First-principles data

amorphous HfO₂/LuTi interface; r²SCAN (remark: a learned potential made the glass; this method failed a lab check: effective work function on HfO₂); effective work function (EWF): 3.30 eV
amorphous Al₂O₃/Ir₃Pt interface; r²SCAN (remark: a learned potential made the glass; this method failed a lab check: effective work function on HfO₂); effective work function (EWF): 5.20 eV
amorphous Al₂O₃/AlMg interface; r²SCAN (remark: a learned potential made the glass; this method failed a lab check: effective work function on HfO₂); effective work function (EWF): 3.48 eV